Simulation summary

[r2SCAN+rVV10] CsInBr4 [Ama2]: net magnetic moment = 0.00 μB/atom
[r2SCAN meta-GGA] Lu2PtS4 [Cmmm]: net magnetic moment = 0.00 μB/atom
[GGA-PBE] Mg4Pd3Bi [P4/mmm]: net magnetic moment = 0.00 μB/atom
[r2SCAN+rVV10] CaThBr6 [Pmma]: net magnetic moment = 0.00 μB/atom
[r2SCAN+U] Rb2K2V4O11 [C2] (remark: the magnetic order is undecided): net magnetic moment = 0.11 μB/atom
[r2SCAN meta-GGA] Mg2Ni3AlO8 [R3m]: net magnetic moment = 0.21 μB/atom
[GGA-PBEsol] LaHf3N5 [Cm]: net magnetic moment = 0.00 μB/atom
[r2SCAN+rVV10] CsAuBr3 [I4/mcm]: net magnetic moment = 0.00 μB/atom